formula & symmetry & system & theory & remark & result \\
\hline
InGaTeSe & R3m & temperature: 300 & Boltzmann equation in r2SCAN+rVV10 & - & lattice thermal conductivity (κxx + κyy + κzz)/3 at 300 K (r2SCAN, BTE) 8.22 W/mK; lattice thermal conductivity along the least conductive direction at 300 K (BTE, r2SCAN) 1.46 W/mK; ratio of largest to smallest principal lattice thermal conductivity at 300 K from the phonon Boltzmann equation at the r²SCAN level 7.97; mean phonon Γ/ω at 300 K (r2SCAN BTE) 0.84 %; ratio of coherence conductivity κc to total lattice thermal conductivity κL at 300 K (BTE with the r2SCAN functional) 0.33 % \\
AuGa (011) & Pnma & - & r2SCAN+rVV10 & - & vacuum work function 4.4 eV \\
YFe3RhAs12 & P2/c & - & r2SCAN & - & shear modulus μ 96 GPa; Young's modulus (Y) 231 GPa \\
Ba2Re2O9 & Pnma & - & r2SCAN & - & formation energy with respect to competing phases -14 meV per atom \\
Ni2CrWO8 & Amm2 & gap: HSE06 & r2SCAN with the gap of HSE06, with independent particles & - & absorber thickness for OD = 3 at λ = 193 nm 92 nm; n (film, λ = 193 nm) 2.22; extinction coefficient k of the film at 193 nm 1.13 \\
antifluorite Ir2P (210) & - & - & r2SCAN & - & surface energy σ 2.1 J m⁻² \\
Cs2AgTaTe4 & P-1 & - & r2SCAN+rVV10 & - & crystallographic density Dx 5.60 g cm⁻³; formation energy with respect to competing phases 30 meV per atom; cohesive energy 3.65 eV atom⁻¹ \\
AgRhS2 & R-3m & - & r2SCAN & - & bulk modulus K 98 GPa \\
Hf5Te4 (120) & I4/m & - & r2SCAN & - & vacuum work function 3.4 eV \\
Ti4PdB6 & P-6m2 & - & r2SCAN & - & ΔEf -1.0 eV atom⁻¹ \\
MgBeS2 & I-42d & temperature: 300 & Boltzmann equation in r2SCAN+rVV10 & - & lattice thermal conductivity (κxx + κyy + κzz)/3 at 300 K (r2SCAN, BTE) 24.09 W/mK; minimum over directions of the lattice thermal conductivity (LTC) at 300 K using r²SCAN with a dispersion correction 21.3 W/mK; ratio of largest to smallest principal lattice thermal conductivity at 300 K from the phonon Boltzmann equation at the r²SCAN level 1.20; mean phonon Γ/ω at 300 K (r2SCAN BTE) 0.58 %; ratio of coherence conductivity κc to total lattice thermal conductivity κL at 300 K (BTE with the r2SCAN functional) 1.02 % \\
MgRuSe4 & Pna21 & - & r2SCAN & - & average volume per atom 20 Å³/atom \\
TiTaIrPtGe2 & Pmm2 & - & HSE06 & - & theoretical minimum direct band gap 1.79 eV; crystallographic density Dx 11.99 g cm⁻³; formation energy with respect to competing phases 28 meV per atom \\
MgZnSiO4 & Pnma & - & r2SCAN & without LO-TO splitting & ω_max(Γ) 960 cm^-1 \\
BeZn3Al4Sb4Te4 & R3m & wavelength: 248 & HSE06 & - & refractive index n at 248 nm from the HSE06 band structure 3.01; birefringence at 248 nm from the HSE06 band structure 0.023 \\
K2SnSi3O9·H2O & P21/c & - & HSE06 & - & theoretical Eg 6.0 eV \\